Crystal; Space group; Theory; Result
PbFe2Cl8; C2/m, monoclinic; r2SCAN+U+rVV10; largest spin moment within a sphere 3.87 μB
C6H28As4N2O20Zn4; P-1; r2SCAN+rVV10; "energy above hull 102 meV/atom; cohesive energy 3.98 eV/atom; density 3.00 g/cm³"